Simulation summary

Calculations on BH3* + F* → BH2* + HF* on Mo(110) with harmonic transition-state theory on RPBE//rev-vdW-DF2 yield a log10(kf/s⁻¹) at 200 °C, per site at unit coverages of -1.7, a log10(kf/s⁻¹) at 300 °C, per site at unit coverages of 1.2, a log10(kf/s⁻¹) at 400 °C, per site at unit coverages of 3.1 and a 300 °C reverse rate constant per site at unit coverages, log10(k/s⁻¹) of 10.1.